Computed values

| formula | system | measured | functional | remark | electron effective mass [m0] |
|---|---|---|---|---|---|
| lonsdaleite silicon | +4.5% biaxial strain in (0001), no Poisson relaxation | unstrained Si (phase not stated): electron mass 0.19 m_e (smallest effective mass) | DFT (LDA) | doubtful: the gap is so narrow that the bands may be inverted | 0.14 |